{"compound": "tungsten-zirconium-nickel metallic glass (56 at.% W, 36 at.% Zr and 8 at.% Ni)", "method": "r²SCAN", "remark": "a learned potential made the glass", "density [g/cm³]": 12.73, "mean coordination number (MCN)": 12.6, "average nearest-neighbor bond length [Å]": 2.977, "formation energy E_f [eV per atom]": 0.221}